DFT results

With GGA-PBEsol, we obtain for the (10-10) facet of magnesium yttrium copper germanide Mg3Y3CuGe2 (P-62m) (t_film = 18.6 Å) an average DOS within approximately ±0.2 eV of the Fermi level of 0.418 states/eV per atom.
With vdW-DF2, we obtain for Sc on the Hf site (Sc_Hf) in calcium yttrium hafnium arsenide CaY2HfAs4 (P2/m) (1 of 4 replaced) an average DOS within approximately ±0.4 eV of the Fermi level of 0.205 states/eV per atom.
With r²SCAN, we obtain for the (101) facet of Hf4CoBi2 intermetallic (I4/mcm) (t_film = 11.5 Å) an average DOS within approximately ±0.2 eV of the Fermi level of 0.753 states/eV per atom.
Calculations on Cu2SiTe3 (Fdd2) with sX-LDA yield a calculated max. energy gap near E_F of 0.683 eV and a calculated HOMO-LUMO gap of 0.683 eV.
With DFT-LDA, we obtain for Ag on the Mg site (Ag_Mg) in Ca5Mg intermetallic (P-6m2) (1 of 4 replaced) an average DOS within approximately ±0.4 eV of the Fermi level of 1.238 states/eV per atom.
Calculations on FeCoPt2 intermetallic (Cm) with SevenNet-l3i5 (machine-learned potential) yield a heat of formation of -0.2 eV/atom.
With MACE-MPA-0 (machine-learned potential), we obtain for Ba2HgAsP (Cmc21) a G_VRH of 17.62 GPa, an E_Hill of 45.31 GPa, a max. Γ phonon freq. (computed cell) of 214.8 cm⁻¹, a ΔH_mix relative to Ba2HgAs2 (Cmc21) and Ba2HgP2 (Cmc21) of -3.836 meV atom⁻¹, a polycrystalline Poisson's ratio ν (Hill average) of 0.286 and a polycrystalline P-wave velocity of 3.141 km/s.
With GGA-PBEsol, we obtain for the (100) surface of Cs2SbOF5 (I4mm) (12.6 Å film) an E_vac − E_CBM of 3.0 eV.
Calculations on neutral Nb on the Pd site (Nb_Pd) in Ta2Nb5Pd intermetallic (I4/mmm) (supercell size: 32 atoms) with HSE yield an average DOS within approximately ±0.4 eV of the Fermi level of 0.875 states/eV per atom.
Calculations on the (110) facet of hafnium vanadium carbide Hf2VC3 (I4/mmm) (t_film = 9.0 Å) with r²SCAN yield an average nearest-neighbor distance ⟨d_NN⟩ of 2.125 Å, a vertical distance between the film's topmost and bottommost nuclei of 6.852 Å and a minimum nearest-neighbour distance of 1.933 Å.
Calculations on the (110) facet of Ti4VFe5 intermetallic (P4/mmm) (t_film = 8.2 Å) with GGA-PBEsol yield a workfunction of 4.6 eV.
With AM05, we obtain for W on the Ta site (W_Ta) in indium tantalate (C2/m) (1 of 6 replaced) a total spin magnetic moment of the cell of 1 μ_B and a maximum site-projected spin moment of 0.666 μ_B.
With r²SCAN, we obtain for HfU3N4 (Pm-3m) (remark: doubtful) a polycrystalline transverse sound velocity of 2.030 km/s and a Θ_D (elastic) of 284.9 K.
With r²SCAN, we obtain for a neutral Ti vacancy (site 2 of 3) in Ti3Ta4SiC4 (P3m1) (48-atom cell, from the pure elements) a defect formation enthalpy ΔH_f of 4.6 eV.
Calculations on BaAu6Si8 (R-3) with GGA-PBEsol yield an average DOS within approximately ±0.4 eV of the Fermi level of 0.350 states/eV per atom.
Calculations on the hafnium cobalt germanide Hf3CoGe2 (Pnma) with HSE (remark: doubtful: it includes the strain energy of another functional's geometry) yield a heat of formation of -0.6 eV/atom.